palladium silicide in P-62m, randomly located silicon vacancy defects (V_Si), concentration 10% on the silicon sublattice, 3.2 per 100 sites overall | r2SCAN on PBEsol geometries (remark: many defects may have changed form on relaxing) | density of states at the Fermi level 0.29 states/(eV atom)